{"compound": "trigonal Bi2Sb4S2Te7", "space_group": "P3m1", "system": "neutral V_Te (site 3 of 7), 45 atoms per supercell", "method": "HSE06+D3(BJ)", "calculated energy gap between occupied and unoccupied states [eV]": 0.187}
{"compound": "tetragonal Nb3W2Mo", "space_group": "P4mm", "system": "neutral Mo_Nb (next to 4 Mo and 4 W), 24-atom supercell, referenced to the pure elements", "method": "DFT-PBEsol", "energy of formation [eV]": 0.05}
{"compound": "trigonal CoTcCl6", "space_group": "P-31m", "system": "neutral V_Cl, 24 atoms per supercell", "method": "rVV10", "net magnetic moment of the simulation cell (spin only) [μ_B]": 5, "max. atomic spin moment ms [μ_B]": 2.261}
{"compound": "Ca3ZnCd3", "space_group": "Imm2", "method": "optB88-vdW", "electronic DOS in a window of about ±0.4 eV centered on the Fermi energy [states/eV per atom]": 0.654, "energy of mixing ΔE_mix (reference states: Ca3Zn4 and Ca3Cd4, both in space group Immm) [meV atom⁻¹]": 2.389}
{"compound": "monoclinic Ca2Fe2Ge2N", "space_group": "C2/m", "system": "(010) surface plane, 9.8 Å slab", "method": "DFT-PBEsol", "work function Φ [eV]": 3.85}
{"compound": "orthorhombic Si2GeSn", "space_group": "Pmm2", "system": "neutral Sn_Si (site 2 of 4), 32 atoms per supercell", "method": "DFT (LDA)", "electronic DOS in a window of about ±0.4 eV centered on the Fermi energy [states/eV per atom]": 0.091}
{"compound": "Ca2Pd2In3", "system": "(110) surface slab, thickness ≈ 8 Å, indices referred to the ordered cell, Li substituted for the outermost Ca", "method": "DFT-HSE06", "electronic DOS in a window of about ±0.2 eV centered on the Fermi energy [states/eV per atom]": 0.441}
{"compound": "HgZnS2", "system": "(100) surface slab, thickness ≈ 10 Å, indices referred to the ordered cell, Se substituted for the outermost S", "method": "DFT-r2SCAN", "electron affinity [eV]": 4.30}
{"compound": "hexagonal ZnTe", "space_group": "P6_422", "system": "Fe_Zn, on 1 of 12 sublattice sites", "method": "DFT-r2SCAN", "substitution energy [eV]": 1.23}
{"compound": "Mn2IrRh2PtAl2", "space_group": "P-4m2", "method": "DFT (LDA)", "net magnetization [μB per atom]": 1.10}
{"compound": "monoclinic Cd4Hg3ZnS8", "space_group": "Pm", "system": "neutral Hg_Cd (site 3 of 4), 32-atom supercell, referenced to the pure elements", "method": "DFT (LDA)", "remark": "doubtful: it includes the strain energy of another functional's geometry", "energy of formation [eV]": 0.84}
{"compound": "tetragonal Sc2VRh5B2", "space_group": "P4/mbm", "system": "Zr_V, on 1 of 4 sublattice sites", "method": "DFT-PBEsol", "remark": "doubtful", "substitution energy [eV]": -1.07}